DFT results

1. amorphous InGaZnO4, Zn atom (bonded to 4 O; 3.91 Å from the defect) at an O vacancy holding one H (charge +1; as H on metal; the missing O was bonded to 1 In and 3 Ga; nearest metals Ga at 2.0 Å, Ga at 2.3 Å, Ga at 2.4 Å, In at 2.5 Å and Ga at 3.7 Å): r²SCAN (remark: such values missed their lab check; a learned potential made the glass) C_Q(⁶⁷Zn) 46.3 MHz, quadrupolar asymmetry 0.33